Meep, on r²SCAN gives Ti2O in P42/mnm a wire-grid polarizer extinction ratio at 365 nm of 26.7 dB and a WGP transmission T (λ = 365 nm) of 66 %.

r2SCAN predicts that HgTiMoO<sub>6</sub>(010) surface in #60 has an ionisation energy of 6.48 eV.

r2SCAN predicts that Ca<sub>2</sub>PtZn<sub>2</sub>P<sub>3</sub> in #194 has a net spin moment of 0.00 μB per atom.

r²SCAN+rVV10 predicts that the (331) facet of NF<sub>3</sub> (trifluoramine) in #203 (remark: perhaps lowered by a distortion) has an E<sub>surf</sub> of 0.02 J/m2.